| Crystal | Symmetry | Case | Method | Result | experiment |
|---|---|---|---|---|---|
| titanium monosilicide | P6_3/mmc, #194 | - | DFT (PBEsol) | formation energy -0.41 eV per atom | TiSi (Pnma): formation enthalpy = -0.853 eV/atom (298 K) |
| 4H-silicon carbide | - | (10-10) slab, 5.4 Å film, hydrogen-capped | hybrid DFT (HSE06) | CBM depth below vacuum 1.53 eV | - |
| VMnSi2 | P2_1, #4 | (100) slab, 4.6 Å film | DFT (PBEsol) | VBM depth below vacuum 4.63 eV | - |
| NaMoO2 | R-3m | (11-20) surface, 7.1 Å film | DFT (LDA) | average DOS within approximately ±0.2 eV of the Fermi level 0.295 states/eV per atom | - |